Computed values

[r2SCAN meta-GGA] trigonal LaScCu₂Sn₂ (space group P3̄m1): elastic tensor component C11 = 170 GPa, elastic tensor component C12 = 57.5 GPa, elastic tensor component C13 = 44.0 GPa, elastic tensor component C33 = 117 GPa, elastic tensor component C44 = 51.3 GPa, elastic tensor component C14 = 17.4 GPa
[r2SCAN meta-GGA] Cu2Au6Sn (space group C2/m): elastic tensor component C46 = 3.0 GPa
[r2SCAN meta-GGA] monoclinic Gd₃Si₂O₆Cl₅ (space group C2/m): elastic tensor component C11 = 133 GPa, elastic tensor component C12 = 22.3 GPa, elastic tensor component C13 = 50.4 GPa, elastic tensor component C22 = 97.5 GPa, elastic tensor component C23 = 7.6 GPa, elastic tensor component C33 = 114 GPa
[r2SCAN meta-GGA] monoclinic Ti₂V₃C₄ (space group C2/m): elastic tensor component C11 = 426 GPa, elastic tensor component C12 = 139 GPa, elastic tensor component C13 = 140 GPa, elastic tensor component C22 = 475 GPa, elastic tensor component C23 = 100 GPa, elastic tensor component C33 = 465 GPa
[r2SCAN+rVV10] rhombohedral ZnTiF₆·6H₂O (space group R3̄): elastic tensor component C11 = 22.1 GPa, elastic tensor component C12 = 7.6 GPa, elastic tensor component C13 = -5.0 GPa, elastic tensor component C33 = 34.2 GPa, elastic tensor component C44 = 9.1 GPa, elastic tensor component C14 = -3.0 GPa
[r2SCAN+rVV10] C11H7Cl2NS (space group P21): elastic tensor component C11 = 23.0 GPa, elastic tensor component C12 = 6.5 GPa, elastic tensor component C13 = 10.1 GPa, elastic tensor component C22 = 14.9 GPa, elastic tensor component C23 = 10.6 GPa, elastic tensor component C33 = 18.8 GPa
[r2SCAN meta-GGA] monoclinic Ca₃Zn₄Al₂ (space group C2/m): elastic tensor component C46 = -8.0 GPa
[r2SCAN meta-GGA] orthorhombic YNiGe₂ (space group Cmcm): elastic tensor component C44 = 62.5 GPa, elastic tensor component C55 = 50.3 GPa, elastic tensor component C66 = 49.8 GPa
[r2SCAN meta-GGA] CoGa2Se4 (space group I-4): elastic tensor component C16 = 0.1 GPa
[r2SCAN+rVV10] C2H8Cl2N4NiS2 (space group Cc): elastic tensor component C46 = -0.7 GPa
[r2SCAN meta-GGA] cubic TiNbVSn (space group F4̄3m): elastic tensor component C11 = 185 GPa, elastic tensor component C12 = 110 GPa, elastic tensor component C44 = 82.2 GPa
[r2SCAN meta-GGA] cubic Tm₆Cu₁₆Al₇ (space group Fm3̄m): elastic tensor component C11 = 189 GPa, elastic tensor component C12 = 67.1 GPa, elastic tensor component C44 = 65.3 GPa